Simulation summary

At the DFT (LDA) level, ordered Hf$_{0.5}$Zr$_{0.5}$Se$_{5}$ (Amm2) (remark: doubtful: it includes the strain energy of another functional's geometry) shows an energy of mixing from ZrSe5 and HfSe5 in the Cmcm structure of -0.090 meV/atom.